{"compound": "gas-phase dissociative ionization e⁻ + V(NtBu)Br3 → VBr3⁺ + NtBu + 2 e⁻", "method": "ωB97M-V//ωB97X-D3(BJ)", "remark": "not checked against measurements; the double hybrid and the other functionals disagree", "thermodynamic threshold (T = 0 K) [eV]": 12.71}
{"compound": "gas-phase ion-pair formation e⁻ + NiH(dmamp) → NiH⁻ + dmamp⁺ (rearranged) + e⁻", "system": "dmamp: 1-dimethylamino-2-methyl-2-propoxo", "method": "B2GP-PLYP-D3(BJ)//ωB97X-D3(BJ)", "remark": "not checked against measurements; a ground state's spin is unsure", "thermodynamic threshold (T = 0 K) [eV]": 8.37}